Calculated properties

HSE06 run on SnZrSiGeO7 (space group No. 1) finished: lowest optical phonon at the zone centre (negative if imaginary) = 62.21 cm⁻¹
LDA run on K2GeBr4 (space group C2/m) finished: volume = 29 Å³ per atom